Simulation summary

An O-for-P substitution paired with a Si-for-In substitution in InP (charge state +2, Cs symmetry) was studied in RPBE at r2SCAN's lattice (remark: the defect has a further local mode, which wasn't calculated), where its Si-O bond distance at the defect in the 64-site cell with one k-point equals 1.645 angstrom.